Simulation summary

Calculations on the (010) surface of β-Al2TiO5 (space group Cmcm) (ending in 2 O over 2 Al) with DFT (r2SCAN) yield a surface energy γ of 1.31 J m⁻².

Calculations on monoclinic AlV$_3$O$_9$(0 0 1) (space group C2/c) (top layer half a layer of AlO, then O) with DFT (r2SCAN) yield a surface energy γ of 0.62 J m⁻².

Calculations on orthorhombic CuSnSbS$_4$(0 1 1) (space group Imma) (top layer half a layer of Sn, then Cu) with DFT (r2SCAN) yield a surface energy γ of 0.19 J m⁻².

With DFT (r2SCAN), we obtain for cubic Ba$_2$Ir$_3$O$_9$(1 0 0) (space group I23) (top layer half a layer of Ba, then half a layer of O, half a layer of O, half a layer of Ba and IrO$_2$) a surface energy γ of 1.04 J m⁻².

Calculations on hexagonal GdZnTl(10-10) (space group P6$_3$/mmc) (top layer ZnTl, then 2 Gd) with DFT (r2SCAN) yield a surface energy γ of 1.20 J m⁻².

With DFT (r2SCAN), we obtain for cubic Ba$_2$ZnTeO$_6$(1 0 0) (space group Fm-3m) (top layer half a layer of Ba, then O) a surface energy γ of 1.19 J m⁻².

With DFT (r2SCAN), we obtain for orthorhombic YScS$_3$(1 2 1) (space group Pnma) (top layer S, then 2 S, S and S) a surface energy γ of 0.71 J m⁻².

Calculations on the (100) surface of NbFeAs (space group Pnma) (ending in Nb over Fe) with DFT (r2SCAN) yield a surface energy γ of 1.44 J m⁻².